First-principles data

Within PBEsol ΔSCF on r2SCAN+rVV10 geometries, a C atom (bonded to 3 H and S) of intact adsorbed MeSO3H on dried amorphous SiO2 substrate with exposed, strained silicon sites and 1.4 × 10¹⁴ free OH groups per cm² (adsorption density 0.69 nm⁻²) (remark: its lab check passed, but had no case like this; one small patch, and a learned potential made the glass; the surface is metastable, as it has a lower form; at best metastable, as a reacted form is lower) is found to have a binding energy Eb of the carbon 1s level with respect to the vacuum level of the surface without adsorbates (calibrated to one measured line) of 292.13 eV.